1. TiZnNi2 [Fm-3m]: LDA elastic tensor component C44 106.3 GPa, ν (Hill average) 0.367
2. InGaAsSb [R3m]: PET-OMAD-S (machine-learned potential) elastic tensor component C44 21.40 GPa, ν (Hill average) 0.287, Vickers hardness HV from an empirical formula 3.796 GPa, longitudinal wave velocity of the polycrystalline aggregate 3.882 km s⁻¹, shear sound speed (polycrystalline) 2.123 km s⁻¹, Debye temperature from elastic constants 231.1 K
3. Cd7S5Se2 [R3m]: MACE-MPA-0 (machine-learned potential) elastic tensor component C44 11.82 GPa, ν (Hill average) 0.367, longitudinal wave velocity of the polycrystalline aggregate 3.701 km s⁻¹, shear sound speed (polycrystalline) 1.695 km s⁻¹, Debye temperature from elastic constants 188.7 K
4. KC [I41/acd]: PET-OMAD-S (machine-learned potential) elastic tensor component C44 5.78 GPa, ν (Hill average) 0.321, longitudinal wave velocity of the polycrystalline aggregate 4.271 km s⁻¹, shear sound speed (polycrystalline) 2.192 km s⁻¹, Debye temperature from elastic constants 248.3 K
5. AlVLa2O6 [P4/mmm]: PET-OMat-S (machine-learned potential) elastic tensor component C44 83.78 GPa, ν (Hill average) 0.281, longitudinal wave velocity of the polycrystalline aggregate 6.768 km s⁻¹, shear sound speed (polycrystalline) 3.735 km s⁻¹, Debye temperature from elastic constants 544.9 K
6. BiThSe [P4/nmm]: SevenNet-l3i5 (machine-learned potential) elastic tensor component C44 11.63 GPa, ν (Hill average) 0.390, longitudinal wave velocity of the polycrystalline aggregate 3.098 km s⁻¹, shear sound speed (polycrystalline) 1.313 km s⁻¹, Debye temperature from elastic constants 144.4 K
7. Al2GaInO6 [R3]: SevenNet-l3i5 (machine-learned potential) elastic tensor component C44 82.66 GPa, ν (Hill average) 0.297, longitudinal wave velocity of the polycrystalline aggregate 7.611 km s⁻¹, shear sound speed (polycrystalline) 4.088 km s⁻¹, Debye temperature from elastic constants 628.7 K
8. Ge2Si [P3m1]: PET-OMat-S (machine-learned potential) elastic tensor component C44 44.08 GPa, ν (Hill average) 0.202, Vickers hardness HV from an empirical formula 7.490 GPa, longitudinal wave velocity of the polycrystalline aggregate 5.589 km s⁻¹, shear sound speed (polycrystalline) 3.416 km s⁻¹, Debye temperature from elastic constants 397.4 K